Task: estimate the HSE06 hybrid DFT result for LiLa2PtO6 in #14.
Answer: computed band gap 0.9 eV

Q: What does r2SCAN meta-GGA give for RhZnSn4 in #140?
A: The absorption of a small sphere in water (400 to 700 nm) is 9.6 μm²/μm³ and the absorption of a small sphere in water (700 to 1350 nm) is 3.1 μm²/μm³.

Q: What does r2SCAN meta-GGA give for Sc4Co2RhZn in #166?
A: The elastic constant (C11) is 177 GPa, the elastic constant (C12) is 64.5 GPa, the elastic constant (C13) is 62.2 GPa, the elastic constant (C33) is 186 GPa, the elastic constant (C44) is 60.1 GPa and the elastic constant (C14) is -1.7 GPa.

Q: What does r2SCAN+rVV10 give for RaPb2S3 in #71?
A: The energy above hull is 27 meV/atom, the cohesive energy is 4.04 eV/atom, the density is 6.96 g/cm³ and the formation energy with spin-orbit coupling is -1.101 eV/atom.

Task: estimate the r2SCAN meta-GGA result for TaVMo14 in Cmmm.
Answer: interband ε2 (3 eV) 23 and interband ε2 (5 eV) 19

Task: estimate the r2SCAN meta-GGA result for ZrIr4Sn6 in #121.
Answer: states at the Fermi level per eV per atom of its element (Zr 4d) 0.91, states at the Fermi level per eV per atom of its element (Ir 5d) 0.29, states at the Fermi level per eV per atom of its element (Sn 5s) 0.036 and states at the Fermi level per eV per atom of its element (Sn 5p) 0.21

Q: What does r2SCAN meta-GGA give for LaP3O9 in #9?
A: The energy above hull is 28 meV/atom, the cohesive energy is 5.75 eV/atom and the density is 2.97 g/cm³.
In experiments on LaP3O9 (amorphous), the density is 3.26 g/cm³ (melt-quenched glass).

Task: estimate the r2SCAN meta-GGA result for ordered Ga0.6Al0.4 in #2 (remark: metallic, and in good metals electrons carry most of the heat).
Answer: bulk over shear modulus 5.24, longitudinal sound speed 4.09 km/s, transverse sound speed 1.60 km/s, mean sound speed 1.81 km/s, Debye temperature 210 K and minimum lattice thermal conductivity 0.61 W/(m K)

Q: What does r2SCAN meta-GGA give for Sc4Hf3TaN8 in R-3m?
A: The elastic constant (C11) is 498 GPa, the elastic constant (C12) is 122 GPa, the elastic constant (C13) is 137 GPa, the elastic constant (C33) is 480 GPa, the elastic constant (C44) is 193 GPa and the elastic constant (C14) is -16.9 GPa.

Task: estimate the r2SCAN+rVV10 result for SrLaAgTe3 in C2/m.
Answer: band centre from the valence band top (filled shells, Te 5s) -10.44 eV, electrons per atom (filled shells, Te 5p) 4.9 and band centre from the valence band top (filled shells, Te 5p) -1.96 eV

Task: estimate the r2SCAN meta-GGA result for SrP2O6 in #14.
Answer: energy above hull 0.0 meV/atom, cohesive energy 5.58 eV/atom and density 3.26 g/cm³
When SrP2O6 (amorphous) is measured, the density is 3.2 g/cm³.

Q: What does r2SCAN+rVV10 give for ZnHfCl6 in #163?
A: The mean electron effective mass is 2.60 electron masses.